Simulation summary

Q: What does DFT-PBEsol give for Mn3PtCu2Sb3 [P3m1]?
A: The formation energy is 0.00 eV per atom.

Q: What does PBEsol+SOC give for Heusler AuCuZn2 [Fm-3m] (remark: doubtful: it includes the strain energy of another functional's geometry)?
A: The formation energy is -0.14 eV per atom.

Task: estimate the DFT-r2SCAN result for Al₃PAs₂ [Cm] (remark: doubtful: it includes the strain energy of another functional's geometry).
Answer: formation energy -0.67 eV per atom

Task: estimate the PET-OMAD-S (machine-learned potential) result for InBN₂ [C2/m] (remark: doubtful: it includes the strain energy of another functional's geometry).
Answer: formation energy -0.06 eV per atom

Task: estimate the DFT-PBE result for ordered Na₀.₅Li₀.₅C [C2].
Answer: formation energy 0.08 eV per atom

Task: estimate the PET-MAD-S 1.6+D3(BJ) (machine-learned potential) result for CaMgF4 [Pmn21].
Answer: formation energy -3.98 eV per atom

Task: estimate the DFT-PBEsol result for TiNbTaN₃ [P-62m].
Answer: formation energy -1.49 eV per atom

Q: What does AM05 give for CdCoSi₂As₂ [R3m] (remark: doubtful: it includes the strain energy of another functional's geometry)?
A: The formation energy is 0.08 eV per atom.

Task: estimate the PET-OMat-S (machine-learned potential) result for Ni2Pd2Si3Ge [Pm].
Answer: formation energy -0.42 eV per atom

Q: What does LAK give for ordered NaI₀.₅Br₀.₅ [P4/mmm]?
A: The formation energy is -1.74 eV per atom.

Task: estimate the DFT-PBEsol result for TaSi4C5 [P3m1].
Answer: formation energy -0.10 eV per atom

Task: estimate the r2SCAN+rVV10 result for BiPtLu [P4₂/mmc] (remark: doubtful: it includes the strain energy of another functional's geometry).
Answer: formation energy -0.79 eV per atom

Q: What does DFT (LDA) give for NbTaLi₂O₆ [R3] (remark: doubtful: it includes the strain energy of another functional's geometry)?
A: The formation energy is -2.98 eV per atom.

Q: What does DFT-PBE give for PtNbSe₄ [P2/m] (remark: doubtful: it includes the strain energy of another functional's geometry)?
A: The formation energy is -0.44 eV per atom.

Task: estimate the vdW-DF-C09 result for InSi2SbO8 [I-4m2].
Answer: formation energy -2.02 eV per atom

Q: What does MS2 give for Fe₂RuScO₆ [R3] (remark: doubtful: it includes the strain energy of another functional's geometry)?
A: The formation energy is -1.89 eV per atom.

Task: estimate the SevenNet-0 (machine-learned potential) result for CSi₅ [P3m1].
Answer: formation energy 0.24 eV per atom

Task: estimate the DFT (LDA) result for Al2NCl [P3m1] (remark: doubtful: it includes the strain energy of another functional's geometry).
Answer: formation energy -0.95 eV per atom

Q: What does MACE-MPA-0 (machine-learned potential) give for BiCd₃PAs₂ [P-6m2]?
A: The formation energy is 0.06 eV per atom.

Task: estimate the DFT-PBE result for NiCoHfSi₂ [C2] (remark: doubtful: it includes the strain energy of another functional's geometry).
Answer: formation energy -0.73 eV per atom

Task: estimate the rVV10 result for TaWSe3Te [P3m1].
Answer: formation energy -0.46 eV per atom

Q: What does DFT-PBE give for LaMgGe [I41md]?
A: The formation energy is -0.55 eV per atom.

Q: What does DFT-PBEsol give for Ag₃SbO₄ [P-43n] (remark: doubtful: it includes the strain energy of another functional's geometry)?
A: The formation energy is -0.50 eV per atom.

Task: estimate the MACE-MPA-0 (machine-learned potential) result for W2PtAl5 [P4/mmm].
Answer: formation energy -0.15 eV per atom